Relaxed structures from a DFT study of interstitial H at the P core of the 30° Shockley partial in GaP (F-43m)

They can include metastable forms and reference structures, such as a clean host or a free molecule. Learned potentials proposed many of the starting structures, and made any amorphous part.

The defect in the dipole's cell (Ga288HP288, charge -1), relaxed in r2SCAN:
577
Lattice="20.6184 -18.908 0.9328 19.5518 18.908 -0.8187 0 0 15.4207" pbc="T T T"
P 12.018 9.038 -0.353
Ga 27.624 9.826 -0.276
P 16.54 5.894 -0.176
Ga 25.443 6.669 -0.197
P 18.745 9.032 -0.157
P 25.414 9.026 -0.202
Ga 14.26 9.818 -0.229
Ga 20.971 9.813 -0.152
P 14.289 12.186 -0.202
P 21.074 2.74 -0.061
Ga 16.625 3.537 -0.085
Ga 23.289 3.527 -0.09
P 23.226 5.886 -0.145
Ga 18.768 6.673 -0.144
P 20.973 12.172 -0.119
Ga 16.53 12.967 -0.129
Ga 23.193 12.956 -0.146
P 23.216 15.313 -0.074
Ga 21.182 0.382 0.049
P 16.595 15.329 -0.045
Ga 18.837 16.13 -0.021
P 18.969 -0.403 0.072
Ga 14.644 0.39 0.077
P 16.887 -3.547 0.212
Ga 25.83 -2.747 0.228
P 12.504 -0.48 0.198
Ga 12.509 -2.832 0.303
P 30.429 -3.448 0.386
Ga 10.321 -6.064 0.455
Ga 30.411 -5.836 0.476
P 10.353 -3.752 0.465
P 8.074 -6.743 0.571
Ga 5.869 -2.796 0.689
Ga 32.697 -2.702 0.823
P 5.915 -0.424 0.82
Ga 3.768 0.419 0.921
P 39.645 -0.41 1.055
Ga 37.443 0.394 1.115
P 4.06 2.768 1.142
P 32.87 -0.356 1.225
Ga 6.339 3.524 1.205
P 6.394 5.892 1.299
Ga 33.165 3.602 1.438
P 33.204 5.951 1.475
Ga 8.655 6.643 1.462
Ga 10.897 9.851 1.548
P 9.224 -0.609 1.625
P 10.995 2.687 1.645
P 30.954 2.885 1.606
Ga 28.762 6.726 1.609
P 28.747 9.071 1.63
P 13.165 5.884 1.652
P 26.563 5.899 1.722
Ga 15.401 6.67 1.736
P 15.388 9.035 1.713
Ga 24.304 9.808 1.735
P 24.408 2.746 1.841
Ga 13.217 3.519 1.756
Ga 26.617 3.537 1.776
P 19.889 5.886 1.793
Ga 22.111 6.668 1.783
P 22.084 9.027 1.772
Ga 17.622 9.816 1.767
P 17.639 12.179 1.801
P 24.299 12.165 1.764
Ga 19.87 12.966 1.819
P 28.889 -0.392 1.881
Ga 24.536 0.387 1.937
P 17.743 2.743 1.863
Ga 19.96 3.528 1.861
P 19.922 15.327 1.899
Ga 22.149 16.127 1.881
P 22.325 -0.406 1.977
Ga 11.314 0.373 2.022
Ga 17.871 0.388 2.006
P 18.012 -16.145 2.117
Ga 20.236 -15.348 2.081
P 20.236 -3.546 2.112
Ga 15.785 -2.763 2.147
Ga 22.46 -2.763 2.11
P 15.665 -0.406 2.058
P 20.303 -12.986 2.157
Ga 15.867 -12.184 2.219
Ga 22.539 -12.204 2.16
P 15.871 -9.828 2.246
P 22.556 -9.839 2.195
Ga 24.794 -9.06 2.233
Ga 18.092 -9.046 2.201
P 18.07 -6.688 2.19
P 24.782 -6.694 2.214
Ga 20.294 -5.905 2.171
P 13.584 -3.577 2.246
P 26.975 -3.535 2.196
Ga 29.208 -2.711 2.236
Ga 30.942 0.627 2.238
Ga 13.62 -5.931 2.275
Ga 27.018 -5.898 2.283
Ga 9.196 -2.894 2.314
P 29.284 -9.875 2.376
Ga 11.423 -9.079 2.373
P 11.409 -6.731 2.403
P 31.536 -6.672 2.437
Ga 6.962 -5.965 2.512
Ga 33.787 -5.916 2.647
P 6.98 -3.615 2.563
Ga 7.221 0.387 2.627
P 33.841 -3.552 2.731
Ga 36.105 -2.781 2.822
P 2.737 -0.412 2.854
Ga 0.539 0.4 2.912
P 36.338 -0.421 3.023
Ga 34.146 0.36 3.122
P 7.508 2.705 3.127
P 34.247 2.752 3.322
P 9.778 5.827 3.439
Ga 32.101 6.719 3.424
Ga 9.795 3.433 3.499
Ga 29.889 3.694 3.546
P 29.862 6.017 3.538
P 12.017 9.038 3.506
Ga 12.015 6.655 3.554
Ga 14.258 9.822 3.629
Ga 27.637 9.83 3.576
P 14.353 2.739 3.73
P 27.73 2.756 3.696
P 16.53 5.885 3.682
P 23.234 5.888 3.708
Ga 18.762 6.667 3.713
Ga 25.45 6.679 3.655
P 18.743 9.029 3.697
P 25.421 9.036 3.652
Ga 20.971 9.814 3.703
P 14.28 12.191 3.656
P 20.983 12.177 3.735
Ga 16.522 12.966 3.73
Ga 23.208 12.966 3.708
Ga 27.804 0.373 3.825
P 21.082 2.741 3.797
Ga 16.589 3.524 3.764
Ga 23.294 3.529 3.766
P 16.576 15.328 3.819
P 23.26 15.33 3.778
Ga 18.815 16.126 3.838
P 19.009 -0.405 3.926
P 25.607 -0.404 3.903
Ga 21.214 0.384 3.898
P 21.333 -16.141 4.003
Ga 23.576 -15.347 4.009
Ga 19.119 -2.762 4.034
Ga 14.476 0.389 3.951
Ga 16.901 -15.351 4.058
P 16.965 -12.986 4.129
P 23.648 -12.984 4.093
Ga 19.189 -12.198 4.092
Ga 25.896 -12.209 4.149
P 19.203 -9.835 4.124
Ga 21.432 -9.052 4.118
P 21.414 -6.691 4.106
Ga 16.958 -5.908 4.122
Ga 23.647 -5.911 4.126
P 16.906 -3.551 4.07
P 23.59 -3.551 4.059
Ga 25.819 -2.754 4.089
P 12.234 -0.42 4.069
P 25.921 -9.838 4.175
Ga 14.764 -9.054 4.188
P 14.744 -6.701 4.187
P 28.175 -6.671 4.233
P 30.443 -3.447 4.235
Ga 12.444 -2.772 4.154
P 12.551 -9.847 4.269
Ga 28.167 -9.054 4.277
Ga 10.265 -5.904 4.319
Ga 30.416 -5.837 4.327
P 10.225 -3.515 4.335
P 8.067 -6.726 4.426
Ga 5.94 -2.792 4.536
P 6.19 -0.426 4.629
Ga 32.734 -2.736 4.665
Ga 3.944 0.394 4.744
Ga 31.012 0.623 4.72
P 39.577 -0.412 4.923
Ga 37.379 0.395 4.995
P 4.09 2.757 4.989
Ga 6.355 3.525 5.048
P 33.062 -0.415 5.07
P 6.398 5.895 5.147
Ga 33.187 3.607 5.274
P 33.212 5.954 5.331
Ga 8.651 6.655 5.327
P 30.991 2.868 5.424
Ga 10.896 9.857 5.406
P 13.151 5.872 5.516
Ga 28.758 6.735 5.489
P 28.746 9.078 5.495
P 10.935 2.678 5.558
Ga 13.187 3.5 5.626
Ga 26.611 3.542 5.613
P 19.89 5.884 5.645
P 26.559 5.903 5.578
Ga 15.392 6.663 5.593
Ga 22.112 6.665 5.635
P 15.384 9.029 5.568
P 22.081 9.023 5.626
Ga 17.621 9.811 5.621
Ga 24.302 9.803 5.59
P 24.293 12.158 5.624
P 29.068 -0.341 5.725
P 17.725 2.745 5.711
P 24.404 2.745 5.698
Ga 19.949 3.526 5.711
P 17.641 12.174 5.652
Ga 19.871 12.964 5.669
P 19.925 15.326 5.743
Ga 22.151 16.131 5.719
P 22.306 -0.409 5.849
Ga 17.873 0.389 5.825
Ga 24.507 0.386 5.819
Ga 20.216 -15.344 5.934
P 15.668 -0.404 5.853
P 17.992 -16.144 5.972
P 20.295 -12.983 6.012
Ga 22.529 -12.192 6.018
P 22.554 -9.83 6.048
Ga 20.295 -5.908 6.03
P 20.236 -3.549 5.974
P 26.997 -3.514 6.044
Ga 15.78 -2.761 5.985
Ga 22.458 -2.766 5.97
Ga 15.874 -12.183 6.073
P 15.875 -9.828 6.106
Ga 18.095 -9.047 6.059
Ga 24.793 -9.049 6.091
P 18.071 -6.689 6.051
P 24.788 -6.683 6.067
Ga 13.619 -5.92 6.113
Ga 27.026 -5.88 6.13
P 13.575 -3.561 6.065
Ga 29.237 -2.678 6.083
Ga 11.179 0.371 6.075
P 29.282 -9.866 6.232
Ga 11.423 -9.079 6.195
P 11.411 -6.732 6.195
P 31.533 -6.667 6.294
Ga 6.956 -5.977 6.377
Ga 9.16 -2.887 6.384
Ga 33.783 -5.912 6.513
P 6.954 -3.634 6.452
P 33.829 -3.547 6.61
P 2.756 -0.406 6.638
Ga 36.09 -2.769 6.69
Ga 0.556 0.4 6.715
Ga 7.083 0.41 6.682
P 36.271 -0.405 6.921
Ga 34.061 0.419 7.044
P 7.457 2.738 6.999
P 9.155 -0.599 7.073
P 34.237 2.784 7.189
P 9.766 5.847 7.295
Ga 32.093 6.725 7.277
Ga 9.761 3.456 7.432
Ga 29.897 3.59 7.381
P 29.877 5.949 7.384
Ga 12.008 6.663 7.415
P 12.017 9.045 7.362
Ga 27.625 9.828 7.434
P 27.713 2.772 7.542
P 16.539 5.893 7.534
Ga 25.443 6.67 7.513
P 25.415 9.027 7.509
Ga 14.262 9.82 7.485
P 14.289 12.188 7.509
Ga 27.883 0.419 7.618
P 14.351 2.747 7.597
P 21.074 2.739 7.648
Ga 16.582 3.536 7.619
Ga 23.29 3.527 7.62
P 23.226 5.885 7.565
Ga 18.768 6.669 7.566
P 18.742 9.029 7.552
Ga 20.968 9.81 7.558
P 20.97 12.169 7.591
Ga 16.531 12.968 7.582
Ga 23.19 12.952 7.564
P 23.208 15.308 7.634
P 25.669 -0.394 7.73
P 16.595 15.329 7.665
Ga 18.837 16.131 7.69
P 21.324 -16.141 7.84
Ga 23.558 -15.344 7.841
P 18.969 -0.403 7.782
Ga 14.615 0.402 7.785
Ga 21.182 0.381 7.759
Ga 16.904 -15.347 7.923
P 23.646 -12.982 7.937
P 16.888 -3.547 7.923
P 23.601 -3.546 7.913
Ga 19.105 -2.76 7.887
Ga 25.831 -2.747 7.937
P 12.455 -0.42 7.901
P 16.966 -12.984 7.988
Ga 19.19 -12.198 7.951
Ga 25.896 -12.21 8.006
P 19.208 -9.836 7.981
P 25.919 -9.837 8.026
Ga 14.753 -9.051 8.041
Ga 21.437 -9.052 7.978
P 14.728 -6.694 8.037
P 21.422 -6.69 7.962
Ga 16.947 -5.905 7.977
Ga 23.654 -5.907 7.982
Ga 12.489 -2.789 8.009
P 12.531 -9.827 8.123
Ga 28.157 -9.03 8.124
P 28.168 -6.655 8.083
P 30.429 -3.445 8.094
Ga 10.32 -6.057 8.165
Ga 30.412 -5.832 8.183
P 10.348 -3.744 8.176
P 8.073 -6.74 8.282
Ga 5.859 -2.805 8.39
Ga 32.698 -2.701 8.533
P 5.887 -0.439 8.507
Ga 3.749 0.42 8.625
P 39.645 -0.409 8.765
Ga 37.443 0.394 8.824
P 4.016 2.771 8.833
P 32.872 -0.355 8.936
Ga 6.278 3.529 8.89
P 6.391 5.903 9.006
Ga 33.167 3.601 9.149
P 33.205 5.951 9.185
Ga 8.645 6.713 9.161
P 9.201 -0.599 9.336
P 30.956 2.885 9.318
Ga 28.762 6.727 9.319
P 28.747 9.072 9.341
Ga 10.898 9.868 9.261
P 13.175 5.891 9.361
P 26.563 5.899 9.432
Ga 15.406 6.673 9.445
P 15.391 9.039 9.426
Ga 24.303 9.809 9.445
P 10.897 2.756 9.503
Ga 13.154 3.522 9.489
Ga 26.618 3.537 9.486
P 19.888 5.885 9.503
Ga 22.11 6.668 9.493
P 22.083 9.026 9.482
Ga 17.625 9.818 9.477
P 17.641 12.181 9.511
P 24.298 12.165 9.474
Ga 19.871 12.967 9.529
P 28.89 -0.391 9.591
Ga 24.538 0.386 9.648
P 17.729 2.744 9.559
P 24.409 2.745 9.551
Ga 19.95 3.527 9.563
P 19.922 15.328 9.61
Ga 22.149 16.128 9.592
P 22.326 -0.407 9.687
Ga 17.861 0.389 9.71
P 18.01 -16.145 9.826
Ga 20.233 -15.348 9.792
P 20.237 -3.547 9.822
Ga 22.461 -2.764 9.821
P 15.653 -0.402 9.757
Ga 11.271 0.428 9.752
P 20.301 -12.986 9.868
Ga 15.869 -12.185 9.929
Ga 22.535 -12.203 9.876
P 22.556 -9.839 9.907
Ga 24.794 -9.057 9.949
Ga 18.094 -9.047 9.912
P 18.072 -6.689 9.9
P 24.783 -6.692 9.926
Ga 20.296 -5.906 9.882
P 13.576 -3.567 9.941
P 26.976 -3.534 9.906
Ga 15.779 -2.759 9.851
Ga 29.209 -2.71 9.947
Ga 30.944 0.627 9.95
P 15.873 -9.829 9.955
Ga 13.616 -5.924 9.977
Ga 27.018 -5.895 9.993
Ga 9.19 -2.882 10.024
P 29.272 -9.823 10.073
Ga 11.423 -9.076 10.082
P 11.408 -6.728 10.113
P 31.538 -6.658 10.146
Ga 6.96 -5.96 10.222
P 6.974 -3.612 10.271
Ga 7.167 0.38 10.31
Ga 33.791 -5.908 10.358
P 33.843 -3.546 10.442
Ga 36.109 -2.777 10.534
P 2.736 -0.412 10.567
Ga 0.54 0.401 10.623
P 36.341 -0.418 10.735
P 7.411 2.672 10.749
Ga 34.149 0.362 10.833
P 34.25 2.753 11.034
P 9.814 5.964 11.075
Ga 32.101 6.719 11.133
P 29.862 6.017 11.248
Ga 12.038 6.705 11.245
P 12.038 9.078 11.217
Ga 29.889 3.694 11.257
Ga 14.272 9.845 11.341
Ga 27.636 9.832 11.286
P 14.362 2.739 11.431
P 27.73 2.756 11.407
Ga 9.603 3.591 11.437
P 16.533 5.886 11.392
P 23.233 5.888 11.418
Ga 18.762 6.668 11.423
Ga 25.449 6.679 11.365
P 18.744 9.03 11.407
P 25.42 9.036 11.362
Ga 20.972 9.815 11.413
P 14.29 12.209 11.367
P 20.983 12.177 11.445
Ga 16.53 12.977 11.441
Ga 23.208 12.966 11.419
Ga 27.804 0.372 11.535
P 21.079 2.741 11.5
Ga 16.59 3.524 11.466
Ga 23.292 3.528 11.473
P 16.582 15.336 11.53
P 23.26 15.329 11.489
P 19.006 -0.404 11.629
P 25.608 -0.405 11.614
Ga 21.212 0.384 11.605
Ga 18.82 16.131 11.55
P 21.328 -16.141 11.713
Ga 23.57 -15.35 11.727
Ga 19.117 -2.761 11.741
Ga 14.47 0.389 11.655
Ga 16.906 -15.351 11.772
P 16.966 -12.986 11.84
P 23.648 -12.986 11.803
Ga 19.19 -12.199 11.805
P 19.205 -9.836 11.836
Ga 21.435 -9.054 11.832
P 21.416 -6.692 11.818
Ga 16.957 -5.908 11.829
Ga 23.648 -5.912 11.84
P 16.904 -3.551 11.774
P 23.591 -3.552 11.771
Ga 25.82 -2.756 11.801
P 12.236 -0.432 11.766
Ga 25.898 -12.211 11.864
P 25.923 -9.837 11.887
Ga 14.764 -9.054 11.895
P 14.743 -6.7 11.889
P 28.174 -6.66 11.946
P 30.444 -3.442 11.946
Ga 12.444 -2.775 11.855
P 12.551 -9.847 11.977
Ga 28.166 -9.039 11.995
Ga 10.263 -5.901 12.028
Ga 30.417 -5.831 12.039
P 10.224 -3.513 12.042
P 8.065 -6.723 12.136
Ga 5.938 -2.792 12.249
P 6.186 -0.432 12.34
Ga 32.735 -2.733 12.376
Ga 31.012 0.623 12.431
Ga 3.945 0.401 12.458
P 39.583 -0.409 12.639
Ga 37.384 0.397 12.709
P 4.093 2.759 12.699
Ga 6.391 3.507 12.735
P 33.063 -0.412 12.781
H 8.762 3.989 12.775
P 6.416 5.885 12.846
Ga 33.188 3.607 12.985
P 33.212 5.955 13.041
Ga 8.673 6.657 12.997
P 30.991 2.869 13.134
Ga 10.895 9.866 13.116
P 13.156 5.864 13.215
Ga 28.757 6.735 13.199
P 28.745 9.078 13.204
P 11.069 2.599 13.278
Ga 26.608 3.541 13.322
P 26.558 5.903 13.288
Ga 15.388 6.663 13.301
Ga 22.112 6.667 13.346
P 15.389 9.031 13.277
P 22.082 9.025 13.337
Ga 17.623 9.813 13.332
Ga 24.303 9.805 13.301
P 24.294 12.16 13.335
P 29.068 -0.341 13.437
P 17.736 2.745 13.413
P 24.401 2.745 13.407
Ga 13.243 3.482 13.359
Ga 19.955 3.526 13.417
P 19.89 5.885 13.356
P 17.644 12.176 13.363
Ga 19.874 12.966 13.38
Ga 22.156 16.133 13.432
Ga 17.877 0.389 13.532
Ga 24.505 0.386 13.528
P 19.929 15.328 13.455
P 15.675 -0.409 13.553
P 22.304 -0.409 13.557
P 17.998 -16.143 13.687
Ga 20.225 -15.346 13.652
P 20.298 -12.984 13.725
Ga 22.534 -12.197 13.731
Ga 20.293 -5.907 13.74
P 20.233 -3.548 13.683
Ga 15.781 -2.765 13.691
Ga 22.456 -2.765 13.68
Ga 15.874 -12.182 13.784
P 15.874 -9.826 13.815
P 22.557 -9.833 13.762
Ga 24.798 -9.053 13.804
Ga 18.095 -9.046 13.769
P 18.069 -6.688 13.76
P 24.79 -6.685 13.781
Ga 13.621 -5.929 13.818
Ga 27.029 -5.884 13.849
P 13.579 -3.574 13.764
P 26.998 -3.517 13.759
Ga 29.237 -2.678 13.795
Ga 11.253 0.341 13.812
P 29.284 -9.856 13.945
Ga 11.423 -9.08 13.904
P 11.411 -6.733 13.903
P 31.536 -6.66 14.006
Ga 6.957 -5.973 14.089
Ga 9.168 -2.884 14.096
Ga 33.786 -5.907 14.224
P 6.958 -3.629 14.167
P 33.831 -3.543 14.322
Ga 36.092 -2.766 14.401
P 2.767 -0.405 14.356
Ga 0.566 0.402 14.431
Ga 7.099 0.395 14.393
P 36.272 -0.403 14.632
P 7.462 2.715 14.717
P 9.182 -0.597 14.782
Ga 34.062 0.42 14.756
P 34.238 2.784 14.9
Ga 9.777 3.435 15.016
P 9.774 5.83 14.985
Ga 32.093 6.725 14.987
Ga 29.895 3.59 15.091
P 29.877 5.948 15.094
Ga 12.011 6.653 15.111
Ga 27.881 0.419 15.329
P 14.418 2.737 15.311
P 27.711 2.772 15.252
P 25.667 -0.393 15.441
P 21.34 -16.141 15.561
Ga 23.584 -15.353 15.556
Ga 16.905 -15.347 15.635
P 23.656 -12.989 15.649
P 23.6 -3.546 15.623
Ga 19.104 -2.759 15.598
P 16.966 -12.983 15.698
Ga 19.19 -12.198 15.662
Ga 25.91 -12.224 15.698
P 19.207 -9.835 15.691
P 25.926 -9.848 15.739
Ga 21.436 -9.052 15.687
P 14.727 -6.694 15.749
P 21.42 -6.69 15.672
Ga 16.946 -5.905 15.687
Ga 23.653 -5.907 15.693
P 12.53 -9.827 15.833
Ga 14.752 -9.051 15.751
Ga 28.167 -9.048 15.843
P 28.171 -6.667 15.804
